asymmetric 44.4° grain boundary (1 -11 5)/(-1 -1 1) (Σ21) in CsCl-type NiAl by r²SCAN (remark: not checked against measurements) → grain boundary energy 1.31 J/m²
gas-phase bond fission of SeO2F yielding SeOF + O by ωB97M-V//ωB97X-D3(BJ) (remark: not checked against measurements) → bond dissociation energy at 0 K 2.36 eV
α-cristobalite SiO2(101) surface with 4.9 single silanol groups per nm², ordered monolayer of the silanetriol C11H24O3Si (O-H* + R-Si(OH)3 → O-Si(OH)2R* + H2O, R = undec-10-enyl) by r²SCAN+rVV10 on rev-vdW-DF2 geometries (remark: this kind of calculation missed its lab check; the silanes aren't cross-linked) → packing density with the lowest energy per molecule (out of 2.45 and 4.9) 2.45 molecules/nm²
amorphous In-Ga-Zn oxide (In:Ga:Zn = 1:1:4), Zn atom (bonded to 4 O; 3.45 Å from the defect) at an O vacancy (charge 0; the missing O was bonded to 1 Ga and 3 Zn; nearest metals Zn at 1.5 Å, Ga at 1.6 Å, Zn at 2.2 Å, Zn at 2.6 Å and Zn at 2.8 Å) by r²SCAN (remark: such values missed their lab check; a learned potential made the glass; includes a lasting rearrangement of the glass) → quadrupole coupling C_Q of ⁶⁷Zn 15.0 MHz, field-gradient asymmetry η 0.23
pristine Ru(0001) after an uptake of 7.9 Cl atoms nm⁻², recoil ejection of Cl from the surface, PKA: outermost Cl with 3 Cl–Ru bonds to the surface, E_PKA = 3.513 eV, direction: outward normal, cell: 0.76 nm², temperature: 0 K, one trajectory by r²SCAN molecular dynamics → rise of the Cl (at 13.79 fs) 0.58 Å, rise of the Cl (at 26.2 fs) 1.02 Å, rise of the Cl (at 44.26 fs) 1.55 Å, rise of the Cl (at 66.78 fs) 2.07 Å, rise of the Cl (at 88.73 fs) 2.50 Å
the gas-phase dissociative electron attachment e⁻ + TiCpCl3 → TiCl3 + Cp⁻ by r²SCAN-D4//ωB97X-D3(BJ) (remark: not checked against measurements) → thermochemical threshold energy at 0 K 1.52 eV
Au2CaSi2 (space group I4/mmm), crystal structure from r2SCAN by PBEsol → mean Fermi velocity 9.40 ×10⁵ m/s
cubic AsGa, Cu replacing Ga, q = -2, defect density 1×10²⁰ cm⁻³, without phonon-carrier scattering by HSE06 (partly with r²SCAN force constants) + T-matrix and Boltzmann transport (remark: the same calculation in r2SCAN missed its lab check on dopants that give free carriers; the defect's scattering is probably a little low; the change in the bonds probably reaches beyond the atoms calculated) → reduction of the lattice thermal conductivity at 300 K 23 %, added thermal resistivity at 300 K 6.3 m K/kW
the gas-phase ion-pair formation e⁻ + MoMeCl → MoMe⁺ + Cl⁻ + e⁻ by CCSD(T)//ωB97X-D3(BJ) (remark: not checked against measurements) → thermochemical threshold energy at 0 K 7.84 eV
MoO2I surface species on a Mo5Si3(110) slab with silicon termination by rev-vdW-DF2 → zero-point energy change on adsorption 0.03 eV, net Bader charge on the adsorbate -1.92 e, work function change on adsorption (one adsorbate per 1.01 nm²) -0.06 eV, highest harmonic wavenumber of the adsorbate 651 cm-1
tetragonal (P42/nmc) HfO2 with Y on 6.25% of the cation sites and compensating vacancies on 1.56% of the O sites, clamped to the polar phase's (001) plane at +1% biaxial strain, in its own lowest orientation, one quasi-random Hf30Y2O63 cell by r²SCAN+rVV10 (remark: the tetragonal cell is distorted, and is tetragonal only on average) → mean Born effective charge of Y 3.95 e, mean Born effective charge of Hf 5.15 e, mean Born effective charge of O -2.58 e
gas-phase dissociation n-C3F7OCH3⁺ (in loosely held pieces) → CF3CF2CF2OCH2⁺ + H, parent molecule: heptafluoropropyl methyl ether by ωB97M-V//ωB97X-D3(BJ) (remark: not checked against measurements) → dissociation energy at 0 K 1.28 eV